{"compound": "BaPt3ZnAl4", "space_group": "Cmcm", "system": "element: Ba", "method": "PBEsol, harmonic", "softest optical mode frequency at q = 0 in GGA-PBEsol (negative if unstable) [cm^-1]": 40, "PBEsol maximum zone-center phonon frequency without the nonanalytic term [cm^-1]": 422, "PBEsol frequency of the softest cell-doubling mode (negative values denote imaginary modes) [cm^-1]": -16, "most negative imaginary-mode wavenumber calculated with the PBEsol functional (0 if none) [cm^-1]": -16, "maximum phonon frequency (PBEsol) [cm^-1]": 425}